Calculated properties

shorted FeCAP made of (001)-oriented Pca21 Hf0.5Zr0.5O2 and W(110) electrodes, 8 cation planes thick, ordered alloy, bcc W strained to fit the film, abrupt single-domain model, polarization counted from cubic fluorite, with 1 O removed for each outermost cation at its top interface, polarized toward the top interface, at the interface that the polarization points away from
functional: r2SCAN+rVV10
remark: not checked against measurements
d_int (last cation plane of the film to first plane of the electrode): 2.76 angstrom
first-layer buckling of the electrode: 0.23 angstrom
area-normalized Bader charge of the adjacent half-electrode: 2.96 e/nm²
mean O Bader charge (outermost O sites of the film): -1.26 e
largest outward offset of the film's O from its terminal cation layer: 1.45 angstrom

amorphous Si3N4 with 4.3 NH2 and 4.3 NH per nm², reaction [C4H8O]* + Ru(PhEt)(Et-chd) → [C4H8O]Ru(PhEt)* + Et-chd (Ru(PhEt)(Et-chd) = (1-ethyl-1,4-cyclohexadiene)(ethylbenzene)ruthenium) at a full inhibitor layer of butanal (bound by butanal → C4H8O*; 0.9 per nm²), 1.16 nm² cell
functional: r2SCAN+rVV10
remark: not checked against measurements; a spectator ligand has slipped on or left its metal; from a constrained structure, not a true saddle; its edge-sharing tetrahedra may be unusually reactive; one patch of a glass that a learned potential made; the constraint may raise the top; the slab has a lower form
transition-state level, with the zero of energy at the separated reactants: 2.70 eV
activation barrier from the adsorbed state: 3.75 eV